First-principles data

| Formula | Space group | System | Theory | IP [eV] |
|---|---|---|---|---|
| SnSi6C (010) | Cm | 7.3 Å film | rev-vdW-DF2 | 4.7 |